Compound & Case & Method & Remark & Ground-state partial charge on Hf from Bader analysis [e] & Bader charge of Hf with the core hole (hole charge included) [e] \\
\hline
bare m-HfO2(001) surface & surface Hf atom (bonded to 6 O, and to O of the adsorbate; 1.1 Å below the adsorbate-free surface's top heavy atom) beside reacted acetylacetone (enol) (split into C5H7O2 (on Hf) and H (on O)), coverage 0.95 per nm² & r2SCAN on r2SCAN+rVV10 geometries & the surface is metastable, as it has a lower form; other products may be lower & 2.62 & 2.76 \\